Computed values

r2SCAN+rVV10 run on methylated amorphous SiO2 with 2.8 × 10¹⁴ Si-CH3/cm² and 1.4 × 10¹⁴ OH/cm² (SiOCH model), reaction O-H* + HfCp2Cl2 → O-Hf(C5H5)2Cl* + HCl (HfCp2Cl2 = dichlorobis(cyclopentadienyl)hafnium), in-plane cell area 1.45 nm² (remark: not checked against measurements; one patch of a glass that a learned potential made; the slab may have a lower form) finished: reaction energy (from the separated reactants to the adsorbed products) = -0.59 eV, reaction energy (from the separated reactants to the separated products) = -0.15 eV, reaction energy (from the separated reactants to the separated products, with the surface annealed) = -0.26 eV, desorption energy of the gaseous product = 0.45 eV
r²SCAN run on interstitial F in amorphous InGaZnO4, at a site where it rests at charge -1 as a fluoride ion, with F bonded to Zn at 1.99 Å, Zn at 2.08 Å, Zn at 2.44 Å, Fermi level at the conduction band minimum, against ½F2 (remark: a learned potential made the glass; not checked against measurements; one site in one model) finished: formation energy (charge -1) = -2.95 eV
rev-vdW-DF2 run on the reaction Ru(dmbd)(CO)3* → Ru(CO)3* + dmbd* on Ru(10-11), dmbd: 2,3-dimethylbutadiene (remark: this method missed its lab check; it probably has a faster way to split; only an estimate, as no saddle converged) finished: activation barrier from the adsorbed reactant = 0.60 eV, energy of the transition state relative to the gas-phase reactant = -3.83 eV